DFT results

DFT-r2SCAN predicts that Ba2KO6I (#148) (remark: doubtful) has a hole mass (harmonic mean over directions) of 2.610 m_e.